IrPt7 (space group Fm-3m), neutral H interstitial, 32-atom cell, Ir-rich; DFT-PBEsol; formation enthalpy 0.40 eV
Cd5Zn3SSe7 (space group R3m), neutral Se vacancy (site 2 of 7), 48-atom cell, from the pure elements; DFT (LDA) (remark: doubtful: it includes the strain energy of another functional's geometry); formation enthalpy 2.89 eV
Sn2Ge5Si9 (space group P1), neutral Si vacancy (site 2 of 9), 32-atom cell, from the pure elements; TPSS (remark: doubtful: it includes the strain energy of another functional's geometry); formation enthalpy 1.34 eV
SrZnGa (space group Imm2), neutral Ga monovacancy, relative to the pure elements, supercell of 24 atoms; MACE-MPA-0 (machine-learned potential); formation enthalpy 1.41 eV
Si2GeSn (space group P-3m1), neutral antisite Si on the Sn sublattice, relative to the pure elements, supercell of 32 atoms; DFT-r2SCAN; formation enthalpy -0.18 eV
Sr4Mg3Al (space group P4/mmm), neutral native Al interstitial, relative to the pure elements, supercell of 32 atoms; DFT-PBEsol; formation enthalpy 1.12 eV
Sc3Au2CuZn3 (space group P31m), neutral interstitial H atom, relative to the pure elements, supercell of 27 atoms; r2SCAN+SOC (remark: doubtful: it includes the strain energy of another functional's geometry); formation enthalpy -0.09 eV
titanium trisulphide (TiS3), neutral antisite S on the Ti sublattice in a sheet, 32-atom cell, Ti-rich growth conditions; DFT-PBEsol; formation enthalpy 7.83 eV
AgNiSO4F (space group P-1), neutral O monovacancy (site 2 of 4), relative to the pure elements, supercell of 32 atoms; AM05 (remark: doubtful: it includes the strain energy of another functional's geometry); formation enthalpy 2.17 eV
Pb3CdSn3Te7 (space group P1), neutral Te monovacancy (site 7 of 7), relative to the pure elements, supercell of 28 atoms; DFT-PBEsol; formation enthalpy 1.98 eV
copper trifluoride (CuF3) (space group Im-3), neutral native Cu interstitial, 32-atom cell, F-rich growth conditions; DFT-PBEsol; formation enthalpy 2.64 eV
AuSn4Sb3 (space group Pmn21), neutral Sn vacancy (site 2 of 3), 32-atom cell, from the pure elements; DFT-PBEsol (remark: doubtful: a label or description may not fit the structure that was computed); formation enthalpy 0.89 eV